## clean tungsten (110) surface, reaction C8H10N* + H2O → PhNMe2 + OH* at a full inhibitor layer of N,N-dimethylaniline (bound by PhNMe2 → C8H10N* + ½ H2; 2.0 per nm²), 1.48 nm² periodic slab model
optB88-vdW//r2SCAN+rVV10 results
remark: r2SCAN+rVV10 missed its lab check on layers' densities and losses; a higher saddle may lie on the way; a lower path may exist
activation barrier (from the adsorbed state): 1.37 eV
transition-state energy (relative to the separated reactants): 1.08 eV

## bare TiN(100) slab, reaction Y(MeCp)3 → C18H20Y* + H* (by C-H scission, on the surface's metal atoms; Y(MeCp)3 = tris(methylcyclopentadienyl)yttrium) at a full inhibitor layer of butanethiol (bound by BuSH → C4H9S* + ½ H2; 5.6 per nm²), 1.78 nm² periodic slab model
r2SCAN+rVV10 results
remark: not checked against measurements; from a constrained structure, not a true saddle; its electronic state is in doubt; the inhibitors move aside, over an unknown barrier; the reference layer relaxed to a lower form
activation barrier (from the adsorbed state): 5.55 eV

## clean ruthenium (0001) surface, reaction TiI4 → TiI3* + I* at a full inhibitor layer of aniline (bound by aniline → C6H6N* + ½ H2; 1.9 per nm²), less one molecule per cell,, surface cell area 1.57 nm², p = 10 Pa
transition-state theory on r2SCAN+rVV10 results
remark: not checked against measurements; an unconfirmed saddle; other bonds change too; with estimated vibrations
log10 of the net rate per site in s⁻¹, ignoring competing reactions (250 °C): 4.0
log10 of the net rate per site in s⁻¹, ignoring competing reactions (400 °C): 3.9
log10 of the net rate per site in s⁻¹, ignoring competing reactions (550 °C): 3.9

## amorphous MoO3 with 4.1 OH per nm² (a model of molybdenum's native oxide), reaction C6H11* + H2O → C6H12O + H* at a full inhibitor layer of 3-hexyne (bound by hexyne + H* → C6H11*; 2.7 per nm²), 1.46 nm² cell, gas at 10 Pa
transition-state theory on r2SCAN+rVV10 results
remark: this method missed its lab check on layers' densities and losses; a higher saddle may lie on the way; an unconfirmed saddle; one patch of a glass that a learned potential made; with estimated vibrations
log10 of the prefactor of the reaction from the adsorbed state in s⁻¹ (250 °C): 13.2
log10 of the rate constant of the reaction from the adsorbed state in s⁻¹ (250 °C): -4.7

## methylated amorphous SiO2 (a model of SiOCH), with 2.8 Si-CH3 and 1.4 OH per nm², reaction [C2H3O2]* + Ru(acac)2(CO)2 → [C2H3O2]Ru(acac)2(CO)* + CO (Ru(acac)2(CO)2 = bis(acetylacetonato)dicarbonylruthenium) at a full inhibitor layer of acetic acid (bound by AcOH + OH* → C2H3O2* + H2O; 0.7 per nm²), 1.45 nm² cell, gas at 10 Pa
transition-state theory on r2SCAN+rVV10 results
remark: not checked against measurements; crowded by its periodic images; one patch of a glass that a learned potential made; the slab may have a lower form; with estimated vibrations
log10 of the net rate per site in s⁻¹, ignoring competing reactions (150 °C): -27.1
log10 of the net rate per site in s⁻¹, ignoring competing reactions (250 °C): -22.5
log10 of the net rate per site in s⁻¹, ignoring competing reactions (350 °C): -19.4

## clean copper (111) surface, reaction HfCl4 → HfCl3* + Cl* at a full inhibitor layer of CF3C2H4SH (bound by CF3C2H4SH → C3H4SF3* + ½ H2; 6.1 per nm²), less one molecule per cell,, 1.48 nm² periodic slab model
r2SCAN+rVV10 results
remark: the inhibitors move aside, over an unknown barrier; the reference layer relaxed to a lower form
reacting Hf-Cl distance at the transition state: 3.58 Å
reacting Cl-Cu distance at the transition state: 2.27 Å

## amorphous Si3N4 with 4.3 NH2 and 4.3 NH per nm², reaction N-H* + Ru(EtCp)2 → N-Ru(EtCp)* + EtCpH (Ru(EtCp)2 = bis(ethylcyclopentadienyl)ruthenium) at a full inhibitor layer of phenol (bound by phenol → C6H5O* + H*; 1.7 per nm²), less one molecule per cell,, 1.16 nm² cell
r2SCAN+rVV10 results
remark: an unconfirmed saddle; one patch of a glass that a learned potential made; the slab has a lower form
reacting H-C distance at the transition state: 1.29 Å
reacting Ru-N distance at the transition state: 2.14 Å
reacting N-H distance at the transition state: 1.43 Å
reacting Ru-C distance at the transition state (shortest of 5): 2.17 Å
reacting Ru-C distance at the transition state (longest of 5): 3.08 Å

## GaN(0001) with 3/4 ML OH and 1/4 ML H₂O on the top-layer Ga atoms, reaction O-H* + Hf(NMe2)4 → O-Hf(NMe2)3* + HNMe2 (with further changes of bonds; Hf(NMe2)4 = tetrakis(dimethylamido)hafnium), 1.05 nm² periodic slab model
optB88-vdW//r2SCAN+rVV10 results
remark: not checked against measurements; other bonds change too; the polar slab has an unscreened field; the slab has a lower form
reaction energy (from the separated reactants to the separated products): -3.93 eV